Calculated properties

- Ge2SiN4 (Cc), -4.5% biaxial strain in the (010) plane: DFT-PBEsol mean in-plane normal stress in the tension-positive convention -21.94 GPa
- Cs2AgSbI6 (P4/mmm), +3.6% biaxial strain in the (100) plane: DFT-PBEsol mean in-plane normal stress in the tension-positive convention 1.082 GPa
- ordered K2LiAs0.5P0.5 (Amm2), under biaxial strain of -3% in the (001) plane: DFT-PBE mean in-plane normal stress in the tension-positive convention -1.195 GPa
- Sn8AuSb (C222), under biaxial strain of +4.5% in the (100) plane, other dimensions fixed: DFT-PBE mean in-plane normal stress in the tension-positive convention 3.361 GPa
- SnHfZn2O6 (R3), under biaxial strain of -1% in the (0001) plane: DFT-PBEsol (remark: doubtful) mean in-plane normal stress in the tension-positive convention -3.298 GPa
- GdCu5 (P6/mmm), +2% biaxial strain in the (0001) plane: MACE-MPA-0 (machine-learned potential) mean in-plane normal stress in the tension-positive convention 3.069 GPa
- ordered Ba0.5Sr0.25Ca0.25TiO3 (I4/mmm), under biaxial strain of +2% in the (110) plane, other dimensions fixed: DFT (LDA) mean in-plane normal stress in the tension-positive convention 8.372 GPa
- ordered Ge0.5Si2.5N4 (Pm), under biaxial strain of +1% in the (001) plane: DFT-PBEsol mean in-plane normal stress in the tension-positive convention 4.296 GPa